Computed values

At the r2SCAN level, Y2RhAu3Al4 (space group P-4m2) shows a ρλ along the worst axis of 28.4 ×10⁻¹⁶ Ω m².
According to r2SCAN, PdLaGeSi (space group Cmcm) has a ρλ along the worst axis of 28.2 ×10⁻¹⁶ Ω m².